α-cristobalite SiO₂ (101) bearing 2.4 Me3SiO groups/nm² and 2.4 OH/nm², reaction O-H* + AlMe3 → O-AlMe2* + CH4 (first ligand exchange), 1.63 nm² cell by RPBE//r²SCAN+rVV10 (remark: r2SCAN+rVV10 missed its lab check on barriers; includes a rearrangement after desorption) => maximum rise in energy from any state to a later one on the full reaction and desorption profile 1.40 eV